Simulation summary

r2SCAN meta-GGA run on F at the symmetric [1-210] tilt grain boundary with (10-13) boundary plane in hcp Ru, substitutional at the most compressed Ru site, one solute per 0.67 nm² (remark: this method missed its lab check) finished: segregation energy from a substitutional site in bulk Ru (negative if bound) = -0.51 eV
r2SCAN meta-GGA run on GaAs (space group F-43m), ordered alloy with Sb on 1 of 8 As sites, neutral Ga8As7Sb cell of symmetry F-43m, in tension along [111], other stresses relaxed finished: volume change (at 1% tensile strain) = 0.7 %, volume change (at 2.5% tensile strain) = 1.7 %, volume change (at 5% tensile strain) = 3.5 %, volume change (at 7.5% tensile strain) = 5.4 %, volume change (at 10% tensile strain) = 7.4 %, volume change (at 12.5% tensile strain) = 9.5 %